Calculated properties

Calculations on Mg$_4$Pd$_6$SnPb (#12) with r²SCAN yield a compression modulus of 112 GPa.

With PET-OMat-S (machine-learned potential), we obtain for Fe$_4$Pd$_5$ (#139) (remark: doubtful: the cell is unstable against strain in DFT) a compression modulus of 151 GPa.

Calculations on AuSnAs (#156) with GGA-PBEsol yield a compression modulus of 83 GPa.

Calculations on CsBiSSe (#160) with HSE yield a compression modulus of 37 GPa.